Computed values

HSE06 predicts that Re on Ga's site in zinc-blende GaSb (space group F-43m) (with the pure elements as reservoirs) (remark: an unsure finite-size correction; a hybrid suits this metal reservoir poorly; not checked against measurements) has a formation energy with Fermi level in mid gap of 3.46 eV, a most stable charge with Fermi level in mid gap of 0.00 e, a formation energy with Fermi level at valence band top (charge 0) of 3.46 eV and a formation energy with Fermi level at valence band top (charge -1) of 4.28 eV.